Calculations on Be1 Li1 P1 [P-6m2] with LDA yield a density of states within about 0.2 eV of the Fermi level of 0.103 states/eV per atom.
Calculations on CaZn2Ga4 [I4/mmm] with rVV10 yield a density of states within about 0.2 eV of the Fermi level of 0.295 states/eV per atom.
Calculations on C1 Se2 Ta1 Ti1 [P3m1] with r2SCAN+D3(BJ) yield a density of states within about 0.2 eV of the Fermi level of 0.330 states/eV per atom.
Calculations on TiTaCoAl5 [P4/mmm] (on the lattice of TiTaNbAl5) with r2SCAN yield a density of states within about 0.2 eV of the Fermi level of 0.481 states/eV per atom, a spin polarisation near the Fermi level of -12.05 % and a largest spin moment on one atom of 2.129 μB.
Calculations on C15 MgZn2 [Fd-3m] with LDA yield a density of states within about 0.2 eV of the Fermi level of 0.238 states/eV per atom.
With r2SCAN, we obtain for Ge2 Mo1 Ti3 [P4/mmm] a density of states within about 0.2 eV of the Fermi level of 0.623 states/eV per atom, a Drude plasma energy (mean over directions) of 3.478 eV, a Drude plasma energy (in the basal plane) of 2.946 eV, a Drude plasma energy (along c) of 4.351 eV, a resistivity times mean free path, ρλ (mean over directions) of 15.72 10⁻¹⁶ Ω m² and a resistivity times mean free path, ρλ (in the basal plane) of 19.65 10⁻¹⁶ Ω m².
Calculations on B2 NiMn [Pm-3m] with HSEsol yield a density of states within about 0.2 eV of the Fermi level of 0.130 states/eV per atom, a spin polarisation near the Fermi level of 100 % and a largest spin moment on one atom of 4.030 μB.
Calculations on rutile iridium oxide (+2.25% [100]/[001] shear strain) with LDA yield a density of states within about 0.2 eV of the Fermi level of 0.482 states/eV per atom.
With LAK, we obtain for D022 VNi3 (remark: doubtful: the average over energy may be far from the value at the Fermi level itself, and can even change the other way) a density of states within about 0.2 eV of the Fermi level of 0.638 states/eV per atom.
With HISS, we obtain for Hg5 Se4 Te1 [R-3m] (remark: doubtful) a density of states within about 0.2 eV of the Fermi level of 0.274 states/eV per atom.
With r2SCAN, we obtain for Cs1 F6 Li1 Zn1 [P312] (in the CsLiHgF6 lattice) a density of states within about 0.2 eV of the Fermi level of 1.197 states/eV per atom.
With PBEsol+SOC, we obtain for Al2 Hf1 [P6/mmm] a density of states within about 0.2 eV of the Fermi level of 0.451 states/eV per atom.